DFT results

- lithium rhodium fluoride (LiRhF6) (R-3): r2SCAN formation energy -2.0 eV per atom